Calculated properties

compound & space group & functional & result \\
\hline
Fe5Pt3 & C2/m & r2SCAN & nearest neighbours (Fe–Pt) 2.63 Å \\
YHfCo$_{10}$ & Pmmm & r2SCAN + spin-orbit coupling & magnetic anisotropy constant 2.80 MJ/m³; magnetic anisotropy energy 0.28 meV per magnetic atom; magnetic anisotropy field 6.3 T; magnetic hardness parameter 1.68; bound on the energy product 249 kJ/m³; spin magnetisation 1.12 T \\
SrLa$_2$Sn$_2$ & P4/mbm & r2SCAN & mean interband ε2 from 800 to 2500 nm 17 \\
Ca$_3$Sn$_4$Te$_8$ & C2/m & r2SCAN+rVV10 & states at the Fermi level 0.23 per eV per atom \\
La$_3$Ir$_3$Sb$_4$ & I$\bar{4}$3d & r2SCAN & states at Fermi level with spin-orbit coupling 0.81 per eV per atom \\
TiAl3-type Pd$_3$In & I4/mmm & r2SCAN & field gradient Vzz (In) -1.64 ×10²¹ V/m²; field gradient's asymmetry (In) 0.00; quadrupole coupling size (In) 30.6 MHz; highest NQR line (In) 5.11 MHz \\
AgCdVO4 & Pnma & r2SCAN & mean Bader basin volume (Ag) 18.3 Å³; mean Bader basin volume (Cd) 14.2 Å³; mean Bader basin volume (V) 7.3 Å³; mean Bader basin volume (O) 13.5 Å³ \\
VPd$_2$Au$_5$ & Pbam & r2SCAN & electrons per atom (filled shells, V 3d) 3.7; band centre from the Fermi level (filled shells, V 3d) -1.71 eV; electrons per atom (filled shells, Pd 4d) 9.4; band centre from the Fermi level (filled shells, Pd 4d) -2.54 eV; electrons per atom (filled shells, Au 5d) 9.7; band centre from the Fermi level (filled shells, Au 5d) -4.43 eV \\
HfTaMnFe & P4mm & r2SCAN & field gradient Vzz (Hf) -2.80 ×10²¹ V/m²; field gradient's asymmetry (Hf) 0.00; quadrupole coupling size (Hf) 228 MHz; highest NQR line (Hf) 48.9 MHz; field gradient Vzz (Ta) 3.48 ×10²¹ V/m²; field gradient's asymmetry (Ta) 0.00 \\
TiIr$_2$Be & Fm$\bar{3}$m & HSE06 & computed band gap 0.35 eV \\
MgAu2Al & P63/mmc & r2SCAN & resistivity times mean free path along worst axis 22.4 ×10⁻¹⁶ Ω m² \\
NiZnGe & F$\bar{4}$3m & r2SCAN & electrons per atom (filled shells, Ge 4p) 3.3; band centre from the Fermi level (filled shells, Ge 4p) -3.53 eV \\